We ran r2SCAN meta-GGA on substitutional P on the Al site at the Σ5(210)[001] symmetric tilt grain boundary of CsCl-type NiAl (number of solute atoms per unit GB area = 1.36 nm⁻²) (remark: not checked against measurements) and found that its segregation energy at the most favourable site relative to the corresponding bulk NiAl site, negative if bound is -1.06 eV.